DFT results

crystal & space group & method & remark & result \\
\hline
Zr$_3$Mo$_2$Si$_3$B & P6$_3$/mcm & r2SCAN meta-GGA & - & formation energy -0.76 eV per atom \\
Y$_2$Ni$_2$I & P$\bar{6}$m2 & r²SCAN+rVV10 & the magnetic order is undecided & largest atomic moment 0.17 μB; magnetisation 0.03 T; size of the spin polarisation at Fermi level 36 %; lead of parallel spins over the best other order 3 meV per magnetic atom \\
BaLaPd$_2$P$_2$ & P2$_1$ & r2SCAN meta-GGA & - & volume 22.9 Å³ per atom \\
Lu$_5$NiPb$_3$ & P6$_3$/mcm & PBEsol, quasi-harmonic to first order & - & mean linear thermal expansion from 300 to 1000 K by PBEsol 13.4 10⁻⁶/K; mean linear thermal expansion at 300 K by PBEsol 13.3 10⁻⁶/K; mean Grüneisen parameter at 300 K by PBEsol 1.54; thermal pressure coefficient at 300 K by PBEsol 2.61 MPa/K \\
NbPSe & Immm & r²SCAN+rVV10 & - & magnetic moment 0.00 μB per atom \\
BaZn$_2$ & P6/mmm & r2SCAN meta-GGA & - & magnetic moment 0.00 μB per atom \\
CdSiSe$_2$S & P4$_2$/mnm & r2SCAN meta-GGA & - & volume 28.6 Å³ per atom \\
Ti5Al2C3 & R-3m & r2SCAN meta-GGA & - & density 4.16 g/cm³; energy above competing phases 0 meV/atom; cohesive energy 6.19 eV/atom; states at Fermi level 0.31 per eV per atom \\